Computed values

Formula	Space group	Case	Functional	Remark	Result
FeF$_2$	-	thin (001)-oriented layer, thickness ≈ 10 Å, Cl substituted for the outermost F	r²SCAN	-	max. atomic spin moment m$_s$ 3.748 μB
InGa$_4$AlSb$_6$(010) surface	Cm, monoclinic	13.1-Å-thick slab	HSE06	-	ionisation energy 5.1 eV
MnFeAl$_2$	I$\bar{4}$m2, tetragonal	neutral $\mathrm{V_{Al}}$ (site 1 of 2), supercell of 36 atoms	r²SCAN+rVV10	-	density of states within about 0.4 eV of the Fermi energy 0.454 states/eV per atom; spin polarisation of the electronic states near the Fermi level -52.33 %; net μ$_{spin}$ per cell 50.06 μB; max. atomic spin moment m$_s$ 3.471 μB
Ag2CdSnTe3Se	Cm	-	LDA	-	ΔH$_f$ -0.2 eV/atom
Co$_2$AlSi(110) surface	P4/mmm, tetragonal	3.8-Å-thick slab	HSE06	doubtful	workfunction 4.3 eV
CuAl2O4	Fd-3m	neutral O vacancy, 28-atom cell	N12	-	density of states within about 0.4 eV of the Fermi energy 0.472 states/eV per atom; spin polarisation of the electronic states near the Fermi level -54.29 %; net μ$_{spin}$ per cell 1.999 μB; max. atomic spin moment m$_s$ 0.435 μB
Ba5Nb4O15	P-3m1	Ga substituting for Nb (3-fold site), 1 in 4	optB88-vdW	-	net μ$_{spin}$ per cell 2.001 μB; max. atomic spin moment m$_s$ 0.524 μB
WMoCu2Al8	P312	-	HSE06	-	density of states within about 0.4 eV of the Fermi energy 0.445 states/eV per atom